Calculations on the Ta2O5 (010) surface [Cmmm, #65] (d_slab = 19.7 Å) with DFT-PBEsol yield a valence band maximum below the vacuum level of 5.67 eV.